[ωB97M-V/SMD//B3LYP-D4] the first transition state in the aqueous oxidation of the Si-Si bond of SiF3-Si(OH)3 (a cluster model of silicon) by peracetic acid, 3 further explicit waters, etchant at 1 mol/L, multistep oxidation; at this point: Si-O forms and H transfer: Wiberg index of the scissile Si–Si bond to the leaving group = 0.80, IAO charge on the central Si atom = 1.54 e, IAO atomic charge on the departing Si atom = 1.51 e, Wiberg bond order (WBO) of the forming silicon–oxygen bond = 0.22
[ωB97M-V/SMD//B3LYP-D4] first intermediate in the aqueous cleavage of the Si-Si bond of SiH2-Si on an edge of a ten-atom cage cut from silicon and capped with H, as on a (100) face (a cluster model of silicon) by OH⁻ with N(CH3)4⁺, 3 further explicit waters, etchant at 1 mol/L, its parts already together, associative path; at this point: adduct: Wiberg index of the scissile Si–Si bond to the leaving group = 0.43, IAO charge on the central Si atom = 0.70 e, IAO atomic charge on the departing Si atom = -0.27 e, Si-O Wiberg bond order (new bond) = 0.52
[ωB97M-V/SMD//B3LYP-D4] the first transition state in the aqueous oxidation of the Si-Si bond of SiF3-SiH2OH (a cluster model of silicon) by H2O2, 3 further explicit waters, etchant at 1 mol/L, multistep oxidation; at this point: Si-O forms: Wiberg index of the scissile Si–Si bond to the leaving group = 0.87, IAO charge on the central Si atom = 1.60 e, IAO atomic charge on the departing Si atom = 0.80 e, Wiberg bond order (WBO) of the forming silicon–oxygen bond = 0.24
[ωB97M-V/SMD//B3LYP-D4] intermediate in the aqueous cleavage of the Si-Si bond of SiH(SiH3)2-SiH3 (a cluster model of silicon) by HF, 1 further explicit water, etchant at 1 mol/L, associative path; at this point: adduct: Wiberg index of the scissile Si–Si bond to the leaving group = 0.69, IAO charge on the central Si atom = 0.47 e, IAO atomic charge on the departing Si atom = 0.14 e, Si-F Wiberg bond order (new bond) = 0.35
[ωB97M-V/SMD//B3LYP-D4] transition state in the aqueous oxidation of the Si-Si bond of Si(OH)3-SiH2BH3⁻ (a cluster model of boron-doped silicon) by H2O2, 3 further explicit waters, etchant at 1 mol/L, one-step oxidation; at this point: 2 Si-O bonds form, Si-Si breaks, O-O breaks and 3 H transfers: Wiberg index of the scissile Si–Si bond to the leaving group = 0.73, IAO charge on the central Si atom = 1.54 e, IAO atomic charge on the departing Si atom = 0.24 e, Wiberg bond order (WBO) of the forming silicon–oxygen bond = 0.52
[ωB97M-V/SMD//B3LYP-D4] the first intermediate in the aqueous cleavage of the Si-Si bond of Si(OH)F-Si on an edge of a ten-atom cage cut from silicon and capped with H, as on a (100) face (a cluster model of silicon) by HF with H3O⁺, 3 further explicit waters, etchant at 1 mol/L, its parts already together, associative path; at this point: adduct: Wiberg index of the scissile Si–Si bond to the leaving group = 0.93, IAO charge on the central Si atom = 1.14 e, IAO atomic charge on the departing Si atom = 0.00 e
[ωB97M-V/SMD//B3LYP-D4] transition state no. 3 in the aqueous HF2⁻ reaction that cleaves the homonuclear Si-Si bond of SiF3-SiH2OH, a silicon cluster model, 3 further explicit waters, etchant at 1 mol/L, associative path; at this point: Si-Si breaks: Wiberg index of the scissile Si–Si bond to the leaving group = 0.06, IAO charge on the central Si atom = 2.08 e, IAO atomic charge on the departing Si atom = 0.10 e
[ωB97M-V/SMD//B3LYP-D4] second transition state in the aqueous oxidation of the Si-Si bond of SiF-Si at a corner of a ten-atom cage cut from silicon and capped with H, as on a (111) face (a cluster model of silicon) by peracetic acid with HF, 3 further explicit waters, etchant at 1 mol/L, its parts already together, multistep oxidation; at this point: Si-O forms, Si-Si breaks, O-O breaks and 2 H transfers: Wiberg index of the scissile Si–Si bond to the leaving group = 0.78, IAO charge on the central Si atom = 0.78 e, IAO atomic charge on the departing Si atom = 0.16 e
[ωB97M-V/SMD//B3LYP-D4] first saddle point for oxidation of the Si-Si bond of Si(SiH3)(OH)2-SiH3, a cluster model of silicon, by the HO2⁻ anion in water, 6 further explicit waters, etchant at 1 mol/L, multistep oxidation; at this point: Si-O forms: Wiberg index of the scissile Si–Si bond to the leaving group = 0.85, IAO charge on the central Si atom = 1.11 e, IAO atomic charge on the departing Si atom = 0.24 e, Wiberg bond order (WBO) of the forming silicon–oxygen bond = 0.26
[ωB97M-V/SMD//B3LYP-D4] transition state in the aqueous oxidation of the Si-Si bond of SiH(OSiH3)2-SiH3 (a cluster model of silicon's native oxide) by H2O2 with HF, 3 further explicit waters, etchant at 1 mol/L, its parts already together, one-step oxidation; at this point: 2 Si-O bonds form, Si-Si breaks, O-O breaks and 4 H transfers: Wiberg index of the scissile Si–Si bond to the leaving group = 0.71, IAO charge on the central Si atom = 1.33 e, IAO atomic charge on the departing Si atom = 0.29 e, Wiberg bond order (WBO) of the forming silicon–oxygen bond = 0.51
[ωB97M-V/SMD//B3LYP-D4] TS2 for the aqueous H2O2 oxidation of the Si-Si bond in the SiH(SiH3)2-SiH3 silicon cluster, 1 further explicit water, etchant at 1 mol/L, multistep oxidation; at this point: Si-O forms, Si-Si breaks and O-O breaks: Wiberg index of the scissile Si–Si bond to the leaving group = 0.86, IAO charge on the central Si atom = -0.01 e, IAO atomic charge on the departing Si atom = 0.56 e, Wiberg bond order (WBO) of the forming silicon–oxygen bond = 0.08
[ωB97M-V/SMD//B3LYP-D4] second transition state in the aqueous cleavage of the Si-Si bond of SiH(OSiH3)2-SiH3 (a cluster model of silicon's native oxide) by HF with H3O⁺, 3 further explicit waters, etchant at 1 mol/L, its parts already together, associative path; at this point: Si-Si breaks and H transfer: Wiberg index of the scissile Si–Si bond to the leaving group = 0.20, IAO charge on the central Si atom = 1.66 e, IAO atomic charge on the departing Si atom = -0.24 e